| compound | space group | theory | magnetization M [μB per atom] |
|---|---|---|---|
| SnGa$_{3}$LiP$_{4}$ | P3m1 | r2SCAN+rVV10 | 0.00 |